First-principles data

formula  system  method  remark  initial-state Zn 1s binding-energy shift (relative to its element's mean in the defect-free film) [eV]  initial-state Zn 1s binding-energy shift (relative to the same atom without the defect) [eV]
indium zinc oxide (amorphous, 1 In per 5 Zn)  Zn atom (bonded to 4 O; 3.61 Å from the defect) at interstitial H (charge -1; as a hydroxyl; nearest metals Zn at 2.5 Å, Zn at 2.6 Å, Zn at 2.6 Å, Zn at 2.7 Å and In at 2.7 Å)  r²SCAN  not checked against measurements; a learned potential made the glass; it may ionize in a larger cell; metals trap two of the electrons, and in HSE06 such forms are almost never as stable as charge +1; includes a lasting rearrangement of the glass; without the cell's charged background, about 0.2 eV higher per unit of positive charge; with the core hole its sign may differ  -0.19  0.04
gallium zinc oxide (amorphous, 1 Ga per 5 Zn)  Zn atom (bonded to 4 O; 2.45 Å from the defect) at interstitial H (charge +1; as a hydroxyl; nearest metals Zn at 2.4 Å, Zn at 2.4 Å, Zn at 2.5 Å, Zn at 2.5 Å and Zn at 2.7 Å)  r²SCAN  not checked against measurements; a learned potential made the glass; without the cell's charged background, about 0.2 eV higher per unit of positive charge; with the core hole its sign may differ  -0.18  0.17